Computed values

Task: estimate the rSCAN result for GaAl$_{5}$P$_{4}$Sb$_{2}$ (Cm, monoclinic) (remark: doubtful: it includes the strain energy of another functional's geometry).
Answer: E$_{f}$ -0.48 eV per atom

Task: estimate the DFT (LDA) result for a thin (001)-oriented layer of lead sulfide (ca. 15 Å thick, outermost lead exchanged for cadmium).
Answer: work function φ 5.27 eV

Q: What does PBE+D3(BJ) give for a free-standing 2D crystal of Bi$_{4}$SSe$_{5}$ (Pm, monoclinic) (1L) (remark: doubtful)?
A: The ionization potential is 5.93 eV.

Q: What does DFT-PBEsol give for the (001) surface of VS (Pnma) (5.7 Å film)?
A: The average nearest-neighbour interatomic distance is 2.291 Å, the height difference between the highest and lowest nuclei in the film is 4.733 Å and the minimum interatomic distance is 2.258 Å.

Task: estimate the DFT-PBE result for a $\mathrm{Hf_{i}}^{0}$ center in HfSSe (P2/m, monoclinic) (24 atoms per supercell, pure elements as reference) (remark: doubtful: it includes the strain energy of another functional's geometry).
Answer: formation enthalpy -0.47 eV

Task: estimate the DFT (LDA) result for HgS (P63mc).
Answer: computed band gap E$_{g}$ 0.00 eV
As measured, HgS (trigonal) has a band gap of 2.0 eV (approximate value).

Q: What does DFT-PBE give for HfSnSiGeO8 (Cm)?
A: The E$_{f}$ is -2.22 eV per atom.

Task: estimate the DFT-PBE result for the (010) marcasite-type chromium diantimonide surface (slab thickness = 6.9 Å) (remark: not the ground state).
Answer: work function φ 4.67 eV

Q: What does DFT-PBEsol give for AgInTeSe (Pmm2, orthorhombic)?
A: The volume is 30.0 Å³ per atom.

Task: estimate the DFT-r2SCAN result for the (010) BaNCSCl surface (P2$_{1}$/m, monoclinic) (slab thickness = 4.6 Å).
Answer: computed minimum vertical band gap 4.675 eV

Q: What does DFT-r2SCAN give for the (010) β-NaFeO2-type lithium indium diselenide surface (slab thickness = 4.2 Å)?
A: The ionization potential is 6.42 eV.

Q: What does revPBE give for a $\mathrm{Si_{Ga}}$ center (site 2 of 2) in indium gallium aluminum nitride InGa$_{2}$Al$_{3}$N$_{6}$ (P1, triclinic) (substitution level 1/4) (remark: doubtful: it includes the strain energy of another functional's geometry)?
A: The energy of substitution is 0.11 eV.